Calculated properties

willemite-II Si3N4 (space group I-43d, No. 220), point defect O_N, 1 in 16
functional: PBEsol+D3(BJ)
remark: doubtful: it includes the strain energy of another functional's geometry
substitution energy: 1.16 eV

SiGe (space group Imm2), P substituting for Ge (next to 3 Ge and 1 Si), under -1% of biaxial strain in the (001) plane ({10-10} on the underlying hexagonal axes), 1 in 16
functional: GGA-PBEsol
remark: doubtful: it includes the strain energy of another functional's geometry
substitution energy: 0.21 eV

211 MAX phase V2AlC, point defect P_C, 1 in 8
functional: PBE+rVV10L
remark: doubtful: it includes the strain energy of another functional's geometry
substitution energy: 1.94 eV

Al2Cu (space group P-3m1, No. 164), point defect Fe_Cu, 1 in 9
functional: PET-OMat-S (machine-learned potential)
substitution energy: 0.06 eV

LaIn3 (space group Pm-3m, No. 221), point defect Ca_La, 1 in 8
functional: GGA-PBE
substitution energy: 0.81 eV

sinoite (Si2N2O), point defect Ge_N, 1 in 16
functional: GGA-PBE
substitution energy: 6.62 eV

HfZrO4 (space group P-4m2), Sc substituting for Hf, 1 in 4
functional: GGA-PBEsol
remark: doubtful
substitution energy: 2.98 eV

Hf2Ti2NbN5 (space group R3m, No. 160), point defect Ta_Nb, 1 in 4
functional: PET-OMat-S (machine-learned potential)
substitution energy: -0.11 eV

Si4GeC (space group Pm), Mg substituting for Si (site 7 of 8), 1 in 24
functional: GGA-PBEsol
remark: doubtful
substitution energy: -0.23 eV

Zn2SSe (space group P-4m2, No. 115), point defect Cd_Zn (next to 4 S), 1 in 16
functional: r2SCAN meta-GGA
substitution energy: 0.43 eV

InP (space group I-4m2), Si substituting for P, under -1.5% of biaxial strain in the (001) plane, 1 in 16
functional: SevenNet-0 (machine-learned potential)
substitution energy: 1.17 eV

Mo6IrAu (space group Pm-3), In substituting for Au, 1 in 4
functional: SevenNet-l3i5 (machine-learned potential)
substitution energy: 0.03 eV

MgSiO3 (space group Imm2), B substituting for Si (site 1 of 2), 1 in 6
functional: GGA-PBE
substitution energy: 5.00 eV

Nowotny–Juza LiZnN, point defect Mg_Li, 1 in 16
functional: GGA-PBEsol
substitution energy: 1.29 eV

InGaAlP3 (space group P3m1, No. 156), point defect Ge_In, 1 in 4
functional: PET-OMat-S (machine-learned potential)
substitution energy: 0.49 eV

W6RhPt (space group P4/mmm, No. 123), point defect Ga_Pt, 1 in 4
functional: GGA-PBE
remark: doubtful: it includes the strain energy of another functional's geometry
substitution energy: 0.64 eV